Relaxed structures from a DFT study of the etch step (*N)2(*NH)TiF + HF(g) + H2O(g) → (*N)2TiF2···*NH2 + H2O(g) (HF adding across the Ti-N back bond (to *NH), with H2O as the proton's relay; Ti in place of the reacting Si atom) on β-Si3N4(0001) with 6.0 NH2 and 6.0 NH per nm²

They can include metastable forms, forms that only their symmetry keeps from distorting, and reference structures, such as a clean host or a free molecule. Many lattices were held, and may come from another functional. Learned potentials proposed many of the starting structures, and made any amorphous part.

A slab (1 F, 43 H, 68 N, 44 Si and 1 Ti atoms), relaxed in r2SCAN+rVV10 with the first 60 atoms held:
157
Lattice="13.1581 0 0 -6.5791 11.3953 0 0 0 25" pbc="T T F"
H 10.907 0.976 6
H 6.859 1.361 6
H 1.971 1.461 6
H 4.328 4.775 6
H 0.28 5.159 6
H 8.55 5.26 6
H -2.251 8.573 6
H 6.859 8.958 6
H 1.971 9.058 6
H 4.546 1.866 6.36
H -0.657 2.727 6.36
H 9.269 3.005 6.359
H -2.033 5.664 6.36
H 5.922 6.525 6.36
H 2.689 6.803 6.359
H 4.546 9.463 6.36
H -0.657 10.323 6.36
H -3.89 10.602 6.359
N 8.772 0 7.197
Si 10.487 0.212 7.197
Si 7.731 1.379 7.197
Si 1.52 2.207 7.197
N -0.203 2.392 7.197
N 4.609 2.426 7.197
N 8.752 2.779 7.197
N 2.193 3.798 7.197
Si 3.908 4.011 7.197
Si 1.152 5.177 7.197
Si 8.099 6.006 7.197
N -1.97 6.225 7.197
N 6.376 6.191 7.197
N 2.173 6.577 7.197
N -4.386 7.597 7.197
Si -2.672 7.809 7.197
Si 7.731 8.975 7.197
Si 1.52 9.804 7.197
N -0.203 9.989 7.197
N 4.609 10.023 7.197
N -4.406 10.375 7.197
N 4.386 0 8.649
N 10.985 1.02 8.649
N 1.97 1.372 8.649
N 6.783 1.406 8.649
Si 5.059 1.591 8.649
Si -1.152 2.42 8.649
Si 9.251 3.586 8.649
N -2.193 3.799 8.649
N 4.406 4.818 8.649
N 0.203 5.205 8.649
N 8.549 5.171 8.649
Si -1.52 5.389 8.649
Si 5.427 6.218 8.649
Si 2.672 7.384 8.649
N 4.386 7.597 8.649
N -2.173 8.617 8.649
N 1.97 8.969 8.649
N 6.782 9.003 8.649
Si 5.059 9.188 8.649
Si -1.152 10.017 8.649
Si -3.908 11.183 8.649
N 8.77 0.013 10.137
Si 10.495 0.207 10.106
Si 7.733 1.402 10.108
Si 1.512 2.218 10.09
N -0.215 2.394 10.101
N 4.613 2.413 10.098
N 8.759 2.8 10.101
N 2.197 3.808 10.131
Si 3.915 4.003 10.105
Si 1.159 5.194 10.107
Si 8.085 5.999 10.103
N -1.958 6.211 10.093
N 6.36 6.187 10.094
N 2.18 6.597 10.099
N 8.772 7.584 10.126
Si -2.667 7.795 10.103
Si 7.736 8.965 10.096
Si 1.511 9.814 10.099
N -0.214 9.985 10.091
N 4.615 10.014 10.093
N -4.38 10.345 10.077
N 2.006 1.337 11.462
N 6.796 9.016 11.55
Si -3.891 11.163 11.513
N 10.995 1.007 11.564
N 6.781 1.439 11.568
Si 5.054 1.571 11.551
Si -1.143 2.407 11.577
Si 9.256 3.612 11.562
N 4.419 4.799 11.566
N 0.22 5.221 11.563
N 8.538 5.182 11.56
Si -1.5 5.389 11.556
Si 5.421 6.212 11.558
Si 2.667 7.416 11.555
N 4.388 7.601 11.647
N -2.175 8.599 11.558
N 1.96 8.991 11.553
Si 5.077 9.19 11.555
Si -1.153 9.984 11.552
N -2.18 11.371 11.637
N -2.18 3.798 11.656
N 4.421 2.408 12.919
N 8.752 2.741 12.945
N 6.434 6.232 12.932
N -2.012 6.264 12.925
N 2.151 6.577 12.948
N -0.15 10.016 12.936
N 4.563 10.056 12.936
N -4.471 10.401 12.934
Si 10.476 0.232 13.025
Si 7.728 1.379 13.018
N -0.136 2.381 12.978
Si 3.906 4.051 13.042
Si 1.129 5.205 13.04
Si 8.131 6.036 13.018
Si -2.679 7.829 13.04
Si 7.713 8.991 13.023
Si 1.544 9.813 13.021
N 8.766 0.013 13.185
Ti 1.719 2.066 13.181
N 2.212 3.893 13.241
N -4.388 7.636 13.166
H 9.51 2.689 13.628
H -2.377 5.636 13.64
H 2.901 6.543 13.638
H 6.088 6.906 13.617
H 4.175 9.42 13.633
H -0.516 10.675 13.621
H -0.466 3.072 13.662
H 4.521 1.872 13.775
H -3.924 10.624 13.758
N 10.903 1.128 14.438
N 6.715 1.358 14.433
N 4.449 4.869 14.449
N 0.123 5.123 14.439
N 8.694 5.222 14.427
N 6.728 8.91 14.437
N 2.101 8.999 14.439
N -2.175 8.54 14.515
H 11.883 1.313 14.602
H 8.411 4.271 14.605
H 5.422 5.118 14.551
H -0.536 5.87 14.61
H 1.764 8.06 14.604
H -1.238 8.91 14.58
H 6.098 9.681 14.611
H 6.276 2.236 14.684
F 2.206 1.292 14.765
H -2.824 9.064 15.08
H 7.186 0.982 15.248
H 10.442 0.82 15.285
H 4.012 4.6 15.319
H 0.607 4.852 15.286
H 8.769 5.775 15.269
H 7.226 8.647 15.277
H 2.07 9.556 15.283
